Calculated properties

Crystal	System	Theory	Remark	Result
short-circuited Ru(0001)/Hf₀.₅Zr₀.₅O₂(111)/Ru(0001) capacitor with a polar Pca2_1 film	6 cation planes thick, ordered alloy, hcp Ru strained to fit the film, abrupt single-domain model, polarization counted from cubic fluorite, with 1/2 O removed for each outermost cation at its top interface, polarized toward the top interface	HSE06 band edges on the r²SCAN+rVV10 line-up	this method missed its lab check	electron barrier height for polarization directed away from the interface 2.17 eV; n-type Schottky barrier with polarisation pointing towards the interface 2.00 eV; p-type Schottky barrier with polarisation pointing away from the interface 3.58 eV; hole barrier Φ_h at the interface with positive bound polarization charge 3.74 eV
a shorted capacitor of polar (Pca21) ZrO2 (001) between Rh(111) electrodes	8 cation planes thick, fcc Rh strained to fit the film, abrupt single-domain model, polarization counted from cubic fluorite	TASK on r²SCAN+rVV10 geometries	the same calculation in HSE06 missed its lab check	electron barrier height for polarization directed away from the interface 2.39 eV; n-type Schottky barrier with polarisation pointing towards the interface 2.82 eV; p-type Schottky barrier with polarisation pointing away from the interface 2.73 eV; hole barrier Φ_h at the interface with positive bound polarization charge 2.30 eV
tetragonal (P4mm) PbTiO₃(001) sandwiched between short-circuited Pt(001) electrodes	17 cation planes thick, ending in TiO2, fcc Pt strained to fit the film, abrupt single-domain model, with Sn in place of all the outermost cations at its top interface, polarized away from the top interface	RPBE on r²SCAN+rVV10 geometries	the same calculation in HSE06 missed its lab check	electron barrier height for polarization directed away from the interface 0.67 eV; n-type Schottky barrier with polarisation pointing towards the interface 0.39 eV; p-type Schottky barrier with polarisation pointing away from the interface 1.12 eV; hole barrier Φ_h at the interface with positive bound polarization charge 1.39 eV
wurtzite Al₀.₆₇Sc₀.₃₃N(0001) film sandwiched between two Pt(111) electrodes under short-circuit boundary conditions	8 cation planes thick, ordered alloy with zigzag chains of the rarer cation, fcc Pt strained to fit the film, abrupt single-domain model, with 1/3 N removed and 1/3 O added for each outermost cation at its top interface, polarized toward the top interface	r²SCAN+rVV10	the same calculation in HSE06 missed its lab check	electron barrier height for polarization directed away from the interface 1.80 eV; n-type Schottky barrier with polarisation pointing towards the interface 1.47 eV; p-type Schottky barrier with polarisation pointing away from the interface 1.42 eV; hole barrier Φ_h at the interface with positive bound polarization charge 1.75 eV
short-circuited Mo(110)/Hf₀.₅Zr₀.₅O₂(001)/Mo(110) capacitor with a polar Pca2_1 film	8 cation planes thick, ordered alloy, bcc Mo strained to fit the film, abrupt single-domain model, polarization counted from cubic fluorite, with Ta in place of all the outermost cations and 1/2 O added for each outermost cation at its top interface, polarized toward the top interface	TASK on r²SCAN+rVV10 geometries	the same calculation in HSE06 missed its lab check	electron barrier height for polarization directed away from the interface 1.95 eV; n-type Schottky barrier with polarisation pointing towards the interface 1.56 eV; p-type Schottky barrier with polarisation pointing away from the interface 3.39 eV; hole barrier Φ_h at the interface with positive bound polarization charge 3.78 eV
a shorted capacitor of wurtzite Al0.67Sc0.33N (0001) between Al(111) electrodes	10 cation planes thick, ordered alloy with zigzag chains of the rarer cation, fcc Al strained to fit the film, abrupt single-domain model	r²SCAN+rVV10	the same calculation in HSE06 missed its lab check; an electrode reconstructed	electron barrier height for polarization directed away from the interface 0.95 eV; n-type Schottky barrier with polarisation pointing towards the interface 1.12 eV; p-type Schottky barrier with polarisation pointing away from the interface 2.39 eV; hole barrier Φ_h at the interface with positive bound polarization charge 2.22 eV
orthorhombic (Pca2_1) HfO₂(001) ferroelectric capacitor with N-terminated NbN(111) electrodes at zero bias	8 cation layers, rock-salt NbN strained to match the film, abrupt interfaces, single domain, polarization referenced to cubic fluorite	TASK on r²SCAN+rVV10 geometries	the same calculation in HSE06 missed its lab check; an electrode reconstructed	electron barrier height for polarization directed away from the interface 3.62 eV; n-type Schottky barrier with polarisation pointing towards the interface 4.78 eV; p-type Schottky barrier with polarisation pointing away from the interface 2.33 eV; hole barrier Φ_h at the interface with positive bound polarization charge 1.16 eV
shorted SrRuO₃(001)/BaTiO₃(001)/SrRuO₃(001) MFM stack (tetragonal P4mm ferroelectric, RuO₂ electrode termination)	BaO-terminated film of 25 cation planes, cubic perovskite SrRuO₃ electrodes coherently strained to the film, sharp interfaces, monodomain	spin-polarized r²SCAN+rVV10 on geometries relaxed without spin	the same calculation in HSE06 missed its lab check; sensitive to spin; a band edge is near the Fermi level in r2SCAN+rVV10, so carriers may spill into the film	electron barrier height for polarization directed away from the interface 1.01 eV; n-type Schottky barrier with polarisation pointing towards the interface 0.16 eV; p-type Schottky barrier with polarisation pointing away from the interface 1.20 eV; hole barrier Φ_h at the interface with positive bound polarization charge 2.05 eV
orthorhombic (Pca2_1) HfO₂(001) ferroelectric capacitor with N-terminated TaN(111) electrodes at zero bias	8 cation layers, rock-salt TaN strained to match the film, abrupt interfaces, single domain, polarization referenced to cubic fluorite	r²SCAN+rVV10	the same calculation in HSE06 missed its lab check; an electrode reconstructed	electron barrier height for polarization directed away from the interface 1.71 eV; n-type Schottky barrier with polarisation pointing towards the interface 3.23 eV; p-type Schottky barrier with polarisation pointing away from the interface 3.36 eV; hole barrier Φ_h at the interface with positive bound polarization charge 1.85 eV
wurtzite AlN(0001) film sandwiched between two Al(001) electrodes under short-circuit boundary conditions	8-cation-layer film, fcc Al electrodes strained to the film's lattice, monodomain, sharp interfaces	PBEsol on r²SCAN+rVV10 geometries	the same calculation in HSE06 missed its lab check; an electrode reconstructed	electron barrier height for polarization directed away from the interface 1.83 eV; n-type Schottky barrier with polarisation pointing towards the interface 1.85 eV; p-type Schottky barrier with polarisation pointing away from the interface 2.39 eV; hole barrier Φ_h at the interface with positive bound polarization charge 2.38 eV
zero-bias junction of w-ZnO(0001) with N-terminated NbN(111) on both sides	single-domain slab with 8 cation planes, NbN in the NaCl structure strained to fit it, atomically abrupt interfaces	HSE06 band edges on the r²SCAN+rVV10 line-up	this method missed its lab check; an electrode reconstructed; sensitive to the k-mesh; carriers spilled into the film in r2SCAN+rVV10, so barriers and fields reflect a pinned band edge, not the interface	electron barrier height for polarization directed away from the interface -0.14 eV; n-type Schottky barrier with polarisation pointing towards the interface 0.41 eV; p-type Schottky barrier with polarisation pointing away from the interface 2.69 eV; hole barrier Φ_h at the interface with positive bound polarization charge 2.14 eV
short-circuited SrVO₃(001)/wurtzite AlN(0001)/SrVO₃(001) capacitor with VO₂-terminated electrodes	8-cation-layer film, SrVO₃ (cubic perovskite) strained to the film lattice, abrupt monodomain model	r²SCAN+rVV10	the same calculation in HSE06 missed its lab check; an electrode reconstructed; sensitive to spin	electron barrier height for polarization directed away from the interface 3.44 eV; n-type Schottky barrier with polarisation pointing towards the interface 1.82 eV; p-type Schottky barrier with polarisation pointing away from the interface 1.44 eV; hole barrier Φ_h at the interface with positive bound polarization charge 3.06 eV
a shorted capacitor of polar (Pca21) Hf0.5Zr0.5O2 (001) between W(110) electrodes	8 cation planes thick, ordered alloy, bcc W strained to fit the film, single domain, polarization counted from cubic fluorite, with Si in place of all the outermost cations at its top interface, polarized toward the top interface	PBEsol with a finer k-mesh on r²SCAN+rVV10 geometries	the same calculation in HSE06 missed its lab check	electron barrier height for polarization directed away from the interface 1.31 eV; n-type Schottky barrier with polarisation pointing towards the interface 1.04 eV; p-type Schottky barrier with polarisation pointing away from the interface 2.74 eV; hole barrier Φ_h at the interface with positive bound polarization charge 3.01 eV
orthorhombic (Pca2_1) Hf₀.₅Zr₀.₅O₂(001) ferroelectric capacitor with Ti-terminated TiN(111) electrodes at zero bias	8 cation planes thick, ordered alloy, rock-salt TiN strained to fit the film, abrupt single-domain model, polarization counted from cubic fluorite, with Ti in place of all the outermost cations at its top interface, polarized toward the top interface	spin-polarized r²SCAN+rVV10 on geometries relaxed without spin	the same calculation in HSE06 missed its lab check; sensitive to spin; the film became distorted at an interface	electron barrier height for polarization directed away from the interface 0.86 eV; n-type Schottky barrier with polarisation pointing towards the interface 0.65 eV; p-type Schottky barrier with polarisation pointing away from the interface 3.75 eV; hole barrier Φ_h at the interface with positive bound polarization charge 3.96 eV
MFM capacitor at 0 V (ferroelectric: Pca21 Hf₀.₅Zr₀.₅O₂ (111), both electrodes: V (111))	6 cation layers thick, ordered alloy, bcc V strained to match the film, abrupt interfaces, single domain, polarization referenced to cubic fluorite	r²SCAN+rVV10	the same calculation in HSE06 missed its lab check; an electrode reconstructed	electron barrier height for polarization directed away from the interface 0.97 eV; n-type Schottky barrier with polarisation pointing towards the interface 1.16 eV; p-type Schottky barrier with polarisation pointing away from the interface 3.61 eV; hole barrier Φ_h at the interface with positive bound polarization charge 3.41 eV
a shorted capacitor of wurtzite Al0.67Sc0.33N (0001) between Ti-ended TiN(111) electrodes	8 cation planes thick, ordered alloy with zigzag chains of the rarer cation, at -1% biaxial strain, rock-salt TiN strained to fit the film, abrupt single-domain model	RPBE on r²SCAN+rVV10 geometries	the same calculation in HSE06 missed its lab check; the electrode is strained by up to 6.5%	electron barrier height for polarization directed away from the interface 0.73 eV; n-type Schottky barrier with polarisation pointing towards the interface 1.77 eV; p-type Schottky barrier with polarisation pointing away from the interface 2.45 eV; hole barrier Φ_h at the interface with positive bound polarization charge 1.40 eV
shorted ferroelectric capacitor of (001)-oriented ZrO₂ (space group Pca2_1) with SrO-terminated SrVO₃(001) electrodes	8 cation planes thick, cubic perovskite SrVO3 strained to fit the film, abrupt single-domain model, polarization counted from cubic fluorite	LDA on r²SCAN+rVV10 geometries	the same calculation in HSE06 missed its lab check; the electrode is strained by up to 6.3%; sensitive to spin	electron barrier height for polarization directed away from the interface 1.33 eV; n-type Schottky barrier with polarisation pointing towards the interface 1.55 eV; p-type Schottky barrier with polarisation pointing away from the interface 2.46 eV; hole barrier Φ_h at the interface with positive bound polarization charge 2.24 eV
short-circuited NbN(110)/wurtzite AlN(0001)/NbN(110) capacitor	single-domain slab with 8 cation planes, NbN in the NaCl structure strained to fit it, atomically abrupt interfaces	r²SCAN+rVV10	the same calculation in HSE06 missed its lab check	electron barrier height for polarization directed away from the interface 3.03 eV; n-type Schottky barrier with polarisation pointing towards the interface 2.29 eV; p-type Schottky barrier with polarisation pointing away from the interface 1.87 eV; hole barrier Φ_h at the interface with positive bound polarization charge 2.62 eV
shorted SrRuO₃(001)/PbTiO₃(001)/SrRuO₃(001) MFM stack (tetragonal P4mm ferroelectric, SrO electrode termination)	TiO₂-terminated film of 25 cation planes, cubic perovskite SrRuO₃ electrodes coherently strained to the film, sharp interfaces, monodomain	HSE06 band edges on the r²SCAN+rVV10 line-up	this method missed its lab check; sensitive to spin; carriers spilled into the film in r2SCAN+rVV10, so barriers and fields reflect a pinned band edge, not the interface	electron barrier height for polarization directed away from the interface 2.21 eV; n-type Schottky barrier with polarisation pointing towards the interface 0.15 eV; p-type Schottky barrier with polarisation pointing away from the interface 0.65 eV; hole barrier Φ_h at the interface with positive bound polarization charge 2.70 eV
MFM capacitor at 0 V (ferroelectric: Pca21 ZrO₂ (111), both electrodes: Ni (111))	single-domain slab with 6 cation planes, fcc nickel strained to fit it, atomically abrupt interfaces, polarization measured from the cubic fluorite structure	RPBE on r²SCAN+rVV10 geometries	the same calculation in HSE06 missed its lab check	electron barrier height for polarization directed away from the interface 1.31 eV; n-type Schottky barrier with polarisation pointing towards the interface 1.38 eV; p-type Schottky barrier with polarisation pointing away from the interface 2.61 eV; hole barrier Φ_h at the interface with positive bound polarization charge 2.54 eV
a shorted capacitor of tetragonal (P42/nmc) HfO2 (100) between Ti-ended TiN(111) electrodes	8 cation planes thick, clamped to the polar phase's lattice, pseudocubic indices, fourfold axis in the plane along the polar phase's long axis, rock-salt TiN strained to fit the film, abrupt single-domain model	PBEsol on r²SCAN+rVV10 geometries	the same calculation in HSE06 missed its lab check	average electron Schottky barrier of the top and bottom interfaces 0.63 eV; hole Schottky barrier φ_p (top and bottom interface average) 3.89 eV
zero-bias junction of w-Al₀.₆₇Sc₀.₃₃N(0001) with Si-terminated CoSi₂(111) on both sides	8 cation planes thick, ordered alloy with zigzag chains of the rarer cation, fluorite-type CoSi2 strained to fit the film, abrupt single-domain model	RPBE on r²SCAN+rVV10 geometries	the same calculation in HSE06 missed its lab check; an electrode reconstructed	electron barrier height for polarization directed away from the interface 0.84 eV; n-type Schottky barrier with polarisation pointing towards the interface 1.00 eV; p-type Schottky barrier with polarisation pointing away from the interface 2.14 eV; hole barrier Φ_h at the interface with positive bound polarization charge 1.98 eV
a shorted capacitor of tetragonal (P4mm) PbTiO3 (001) between Rh(001) electrodes	17 cation planes thick, ending in PbO, fcc Rh strained to fit the film, abrupt single-domain model	r²SCAN+rVV10	the same calculation in HSE06 missed its lab check	electron barrier height for polarization directed away from the interface 1.03 eV; n-type Schottky barrier with polarisation pointing towards the interface 0.80 eV; p-type Schottky barrier with polarisation pointing away from the interface 1.02 eV; hole barrier Φ_h at the interface with positive bound polarization charge 1.25 eV
shorted SrIrO₃(001)/PbTiO₃(001)/SrIrO₃(001) MFM stack (tetragonal P4mm ferroelectric, SrO electrode termination)	TiO₂-terminated film of 17 cation planes, cubic perovskite SrIrO₃ electrodes coherently strained to the film, sharp interfaces, monodomain	PBEsol on r²SCAN+rVV10 geometries	the same calculation in HSE06 missed its lab check; carriers spilled into the film in r2SCAN+rVV10, so barriers and fields reflect a pinned band edge, not the interface	electron barrier height for polarization directed away from the interface 1.06 eV; n-type Schottky barrier with polarisation pointing towards the interface -0.19 eV; p-type Schottky barrier with polarisation pointing away from the interface 0.55 eV; hole barrier Φ_h at the interface with positive bound polarization charge 1.80 eV